Calculated properties

hexagonal lithium phosphide (No. 194) was studied in DFT (r2SCAN) (remark: doubtful: it includes the strain energy of another functional's geometry), where its ΔH_f equals -0.8 eV atom⁻¹.
Within LAK, SnPb3CGe3 (No. 38) (remark: doubtful: it includes the strain energy of another functional's geometry) is found to have a ΔH_f of 0.6 eV atom⁻¹.